First-principles data

crystal & symmetry & system & functional & remark & result \\
\hline
Nd2BiO2 & I4/mmm & - & r²SCAN & - & volume 22.5 Å³ per atom \\
SrNbSbO$_{6}$ & P312 & - & LMBJ & doubtful & directionally averaged hole effective mass (harmonic mean) 4.544 m₀ \\
La$_{2}$InGe & P4/mmm & - & r²SCAN & - & mean density of states in a window of roughly ±0.2 eV centred on E$_{F}$ 0.673 states/eV per atom \\
Ge$_{6}$SiC & P3m1 & ε$_{biax}$ = +1.5% in the (0001) plane & GFN1-xTB (tight binding) & - & volume 21.7 Å³ per atom \\
GaAl$_{2}$Sb$_{3}$ & I-4m2 & at a pressure of 1.5 GPa & PET-OMat-S (machine-learned potential) & - & volume 29.3 Å³ per atom \\
orthorhombic CuGeO$_{3}$ & - & - & optB86b-vdW+U & not the ground state & net magnetization 0.20 μ_B/atom \\
Mg3Ni2Cu & Cmmm & - & HSE06 & doubtful & mean density of states in a window of roughly ±0.2 eV centred on E$_{F}$ 0.344 states/eV per atom \\
CoC$_{2}$N$_{2}$S$_{2}$ & C2/m & at a pressure of 1 GPa & r²SCAN+rVV10 & - & longest center-to-vertex distance in the S coordination polyhedron 1.639 Å; ΔV/V$_{0}$ -3.829 % \\
Ra$_{3}$Sr$_{3}$Te$_{2}$O$_{4}$ & P-1 & - & r²SCAN & - & density 5.637 g/cc; avg. NN distance r$_{NN}$ 2.587 Å; a-axis lattice constant 6.531 Å; unit cell dimension b 7.165 Å; c lattice constant 8.351 Å; avg. NN distance at the Te site (6 neighbors) 3.621 Å \\
In2Au3P5 & R3m & - & PBEsol & - & density 7.218 g/cc; avg. NN distance r$_{NN}$ 2.415 Å; a-axis lattice constant 4.001 Å; c lattice constant 48.57 Å; avg. NN distance at the P site (4 neighbors) 2.447 Å \\
In$_{4}$PAs$_{2}$Sb & P-4m2 & - & M11 & - & computed E$_{gap}$ 4.29 eV \\
TiV$_{2}$Ir & F-43m & - & MS1 & - & ΔH$_{f}$ -0.55 eV atom⁻¹ \\
HgBe$_{3}$Se$_{4}$ & P-43m & - & HSE06 & - & computed smallest direct gap 2.648 eV \\
AcSCl & F-43m & - & r²SCAN & - & total (electronic + ionic) dielectric constant 11.9 \\
TiAgCo$_{4}$ & F-43m & - & r²SCAN & doubtful & ΔH$_{f}$ -0.05 eV atom⁻¹ \\
HfGeN$_{2}$O & I4mm & - & HLE17 & doubtful: the gap is so narrow that the bands may be inverted & directionally averaged hole effective mass (harmonic mean) 0.694 m₀ \\
HfNbSi$_{2}$C$_{4}$ & P3m1 & ε$_{biax}$ = -1.5% in the (0001) plane & HSE06 & - & volume 12.3 Å³ per atom \\
infinite-layer SrCuO$_{2}$ & P4/mmm & uniaxial strain ε = +2.25% along [100] & HSE06 & - & volume 13.3 Å³ per atom \\
AgIn$_{3}$As$_{2}$Te$_{2}$ & P-4m2 & - & LDA & - & ΔH$_{f}$ -0.19 eV atom⁻¹ \\
Au$_{2}$ZnSnS$_{3}$Se & P1 & - & HSE06 & - & electron band mass 0.44 m₀ \\
In3GaAlN5 & R3m & +3% biaxial strain in the (10-10) plane & PBEsol & - & volume 14.1 Å³ per atom \\
YP$_{5}$ & P2$_{1}$/m & +1.6% uniaxial deformation along [010], cell otherwise fixed & r²SCAN+D3(BJ)-ATM & - & computed E$_{gap}$ 0.33 eV \\
BaPd & P6$_{3}$/mmc & - & HSE06 & - & minimum optical phonon frequency ω$_{min}$ at the Γ point (imaginary modes negative) 55.84 cm^-1 \\
CoNiCuSn$_{2}$ & P3m1 & - & PBEsol & - & mean density of states in a window of roughly ±0.2 eV centred on E$_{F}$ 0.568 states/eV per atom \\
CaCd$_{2}$Sb$_{2}$ & C2/m & - & PET-OMAD-S (machine-learned potential) & - & bulk modulus K 44 GPa \\
BeCdSn$_{2}$Bi$_{4}$ & I-4 & - & PET-OMAD-S (machine-learned potential) & without LO-TO splitting & ω$_{max}$(Γ) 422 cm^-1 \\
BaW$_{2}$S$_{6}$ & C2/m & - & PET-MAD-S 1.6 (machine-learned potential) & - & minimum optical phonon frequency ω$_{min}$ at the Γ point (imaginary modes negative) 49.60 cm^-1 \\
SnSiGe$_{2}$ & Pmm2 & - & GAM & - & ΔH$_{f}$ 0.11 eV atom⁻¹ \\
Ga$_{3}$PAsSb & Imm2 & - & r²SCAN & - & directionally averaged hole effective mass (harmonic mean) 0.122 m₀ \\
Na2CaHfTe4 & P2/m & -2.4% biaxial (001) strain at constant perpendicular cell length & r²SCAN & - & ΔE vs. the undeformed cell 9.798 meV/atom; mean biaxial stress (tension positive) -2.251 GPa \\
ScInAl$_{2}$N$_{4}$ & P2/m & ε$_{biax}$ = +2% in the (001) plane & OFR2 & - & volume 10.5 Å³ per atom \\
Ba$_{2}$SbZnN & P4/mmm & - & HSE06 & - & computed E$_{gap}$ 0.00 eV \\